At the r2SCAN molecular dynamics level, the recoil ejection of Hf from the surface of amorphous HfO<sub>2</sub> (6.7 OH per nm²) after substitution of Cl for OH at 3.3 per nm² (outward normal kick of 15.57 eV, Hf site with 5 Hf-O and 2 Hf-Cl bonds to the surface, 3.39 Å down from the uppermost atom, 1.19 nm² surface cell at 0 K, one trajectory) (remark: may be off, as the trajectory didn't conserve energy well; a learned potential made the glass) shows a PE gain (t = 166.49 fs) of 9.45 eV, a PE gain (t = 210.94 fs) of 11.23 eV, a PE gain (t = 257.84 fs) of 10.53 eV, a PE gain (t = 309.67 fs) of 11.11 eV, a PE gain (t = 404.06 fs) of 10.84 eV and a PE gain (t = 458.55 fs) of 11.36 eV.